Computed values

Task: estimate the PBEsol result for rhombohedral La<sub>2</sub>Y<sub>3</sub> [R-3m].
Answer: elastic stiffness coefficient c<sub>33</sub> 77.37 GPa, elastic stiffness coefficient c<sub>44</sub> 22.69 GPa, Voigt-Reuss-Hill Poisson ratio ν<sub>VRH</sub> 0.229, longitudinal wave velocity of the polycrystalline aggregate 3.508 km s⁻¹, transverse elastic wave velocity in the polycrystal 2.079 km s⁻¹ and Debye temperature (elastic) 215.6 K

Q: What does HSE06 give for triclinic Ru<sub>8</sub>PtRh<sub>3</sub> [P1] (closely spaced dopants) (remark: doubtful: it includes the strain energy of another functional's geometry)?
A: The pair binding energy (negative = bound) is -0.059 eV.

Q: What does r2SCAN give for the orthorhombic Y<sub>2</sub>CuSe(100) surface [Cmcm] (slab thickness = 11.6 Å)?
A: The surface energy is 1.25 J/m^2.

Q: What does LDA give for the orthorhombic Ag<sub>2</sub>CrGaF<sub>8</sub>(010) surface [Cmmm] (slab thickness = 11.4 Å)?
A: The magnetization M is 0.25 μ_B/atom.

Task: estimate the PBEsol result for monoclinic Ni<sub>5</sub>Ge [C2/m].
Answer: volume 10.7 Å³/atom

Task: estimate the PBEsol result for a Ba substitutional on Sr (Ba<sub>Sr</sub>) (site 2 of 4) in triclinic Sr<sub>7</sub>Ca<sub>3</sub> [P-1] (site fraction 1/21).
Answer: lattice constant a 5.778 Å, b-axis lattice constant 8.191 Å, c 10.85 Å, mean dopant–neighbour distance over the 12 closest atoms 4.117 Å and ΔV<sub>atom</sub>/V<sub>atom</sub> 0.494 %

Task: estimate the HSE06+D3(BJ) result for hexagonal W<sub>2</sub>Se<sub>3</sub>Te [P-6m2].
Answer: calculated widest gap in the density of states around E<sub>F</sub> 1.032 eV and calculated energy separation between the highest filled and lowest empty states 1.032 eV

Q: What does r2SCAN give for the tetragonal CsLiCdTe<sub>2</sub>(100) surface [I-4m2] (slab thickness = 6.9 Å)?
A: The surface energy is 0.42 J/m^2.